{"formula": "MnSn₂Br₆", "sg": "C2/m, monoclinic", "xc": "r²SCAN+U+rVV10 shifted to the HSE06 gap", "refractive index at 33° from [001] at a wavelength of 589 nm": 2.34, "refractive index n_b at 589 nm": 2.41, "n (λ = 589 nm, E at 31° to a)": 2.42}
{"formula": "Sc₃Pd₂CuAl₃", "sg": "P6̄2m, hexagonal", "xc": "DFT-r2SCAN", "wavelength at the reflectance minimum [nm]": 690, "R at the reflectance dip [%]": 57}